1. ScBa$_2$BiO$_6$ (scandium barium bismuth oxide) (P4/mmm, #123), P4/mmm-ordered, unlike-pair fraction 33%: DFT-r2SCAN lattice parameter a 4.218 angstrom, c 8.401 angstrom, density ρ 6.938 g/cm^3, average nearest-neighbor distance 2.237 angstrom
2. Cr$_4$NbN$_5$ (chromium niobium nitride) (Immm, #71), same cell size and shape as Ti$_4$NbN$_5$: r²SCAN+rVV10 DOS near E$_F$ (about ±0.2 eV) 0.218 states/eV per atom, spin polarisation near the Fermi level 10.80 %, largest single-site spin moment (m$_{max}$) 2.860 μ_B
3. lead(II) titanate (Amm2, #38), same cell size and shape as PbZrO$_3$: GW (G0W0 from PBE) theoretical E$_g$^dir 4.418 eV
4. B2 rhodium aluminide (Pm-3m, #221), at 5 GPa: DFT (LDA) volume per atom 12.6 Å³ per atom